Simulation summary

Crystal & Space group & Method & Result \\
\hline
AgAsMgO$_{4}$ & Cmcm & GGA-PBEsol & bulk modulus 108 GPa \\
BeCu$_{2}$ & I4/mmm & HSE06 & lowest optical phonon at the zone centre (negative if imaginary) 178.1 cm⁻¹ \\